Simulation summary

Cu2GeS3 [Imm2], (010) surface, 16.5 Å film; HSE06 (remark: doubtful: it includes the strain energy of another functional's geometry); γ_surf: 0.3 J/m²
(100) tetragonal Nb-Mo compound Nb₈Mo surface [I4/mmm, no. 139], film thickness 9.8 Å; HSE06 (remark: doubtful: it includes the strain energy of another functional's geometry); γ_surf: 2.5 J/m²
tetragonal Ti₄MoN₄ (titanium molybdenum nitride) [I4/m, no. 87], (100) slab, film thickness 6.6 Å; r2SCAN; γ_surf: 2.5 J/m²
(110) tetragonal Ta-Mn-Fe compound Ta₅Mn₄Fe surface [P4/mmm, no. 123], film thickness 8.6 Å; PBEsol; γ_surf: 3.1 J/m²
(100) monoclinic Pd-Au-Sn compound Pd₄AuSn surface [C2/m, no. 12], film thickness 8.4 Å; HSE06 (remark: doubtful: it includes the strain energy of another functional's geometry); γ_surf: 1.3 J/m²
(110) tetragonal Hf-Ti-Mo-Ni compound HfTiMoNi surface [P4mm, no. 99], film thickness 6.7 Å; HSE06 (remark: doubtful: it includes the strain energy of another functional's geometry); γ_surf: 2.2 J/m²
(110) B3 aluminium arsenide surface, film thickness 16.1 Å; PBEsol+D3(BJ) (remark: doubtful: it includes the strain energy of another functional's geometry); γ_surf: 1.1 J/m²
monoclinic SrCa₅S₆ (strontium calcium sulfide) [C2/m, no. 12], (010) slab, film thickness 6.0 Å; PBEsol; γ_surf: 1.1 J/m²
(100) tetragonal Sc-Ru-Sn compound ScRu₄Sn₃ surface [I4/mmm, no. 139], film thickness 9.0 Å; PBEsol; γ_surf: 1.7 J/m²
tetragonal FrCdP (francium cadmium phosphide) [P4/nmm, no. 129], (100) slab, film thickness 9.0 Å; N12-SX (remark: doubtful: it includes the strain energy of another functional's geometry); γ_surf: 0.4 J/m²
(100) orthorhombic Pd-Au compound PdAu surface [Pmma, no. 51], film thickness 7.0 Å; r2SCAN+SOC (remark: doubtful: it includes the strain energy of another functional's geometry); γ_surf: 1.2 J/m²
(100) tetragonal Fe-Pd compound FePd₃ surface [I4/mmm, no. 139], film thickness 7.7 Å; HSE06 (remark: doubtful: it includes the strain energy of another functional's geometry); γ_surf: 1.6 J/m²
orthorhombic Tl₂Cu₂SnSe₄ (thallium copper tin selenide) [Fmm2, no. 42], (110) slab, film thickness 16.0 Å; LDA (remark: doubtful: it includes the strain energy of another functional's geometry); γ_surf: 0.3 J/m²
(110) tetragonal Ta-Pd compound TaPd surface [P4/nmm, no. 129], film thickness 7.0 Å; PBEsol; γ_surf: 2.3 J/m²
(100) orthorhombic Cu-Sn compound CuSn₂ surface [Pnma, no. 62], film thickness 10.7 Å; SG4 (remark: doubtful: it includes the strain energy of another functional's geometry); γ_surf: 0.8 J/m²
(101) tetragonal Mg-Rh-Zn compound Mg₂Rh₂Zn surface [P4/mbm, no. 127], film thickness 13.2 Å; r2SCAN+D3(BJ)-ATM; γ_surf: 1.9 J/m²